Calculated properties

According to PET-OMat-S (machine-learned potential), monoclinic Ag7AuCuSn2 (Cm, No. 8) (remark: doubtful: the cell and its end members may not have kept one structure) has an energy relative to the composition-weighted average of Au8CuSn2 and Ag8CuSn2 in their C2/m forms of -7.943 meV/atom. At the r2SCAN+SOC level, monoclinic AgAu7CuSn2 (Cm, No. 8) (remark: doubtful: it includes the strain energy of another functional's geometry) shows an energy relative to the composition-weighted average of Au8CuSn2 and Ag8CuSn2 in their C2/m forms of -15.90 meV/atom.